Calculated properties

r²SCAN gives HfNb3Co8 (space group P3m1, trigonal) a density of states at the Fermi level with spin-orbit coupling of 0.77 per eV per atom and an E_coh (SOC) of 5.28 eV per atom.
r²SCAN predicts that KMnScS3 (space group Cmcm, orthorhombic) has an avg. Bader vol. (K) of 21.5 Å3, an avg. Bader vol. (Mn) of 12.4 Å3, an avg. Bader vol. (Sc) of 10.3 Å3 and an avg. Bader vol. (S) of 31.4 Å3.